First-principles data

When face-centered cubic Pd (element: N) is calculated with the filling of voids (a learned potential's choice of filling), the number of N atoms inserted per formula unit is 1.
We ran the filling of voids (a learned potential's choice of filling) on Ba2PaBi3 in Fddd and found that its number of N atoms inserted per formula unit is 1.